Q: What does r²SCAN give for Rb3ScB2O6 (space group #227)?
A: The enthalpy of formation is -2.6 eV atom⁻¹.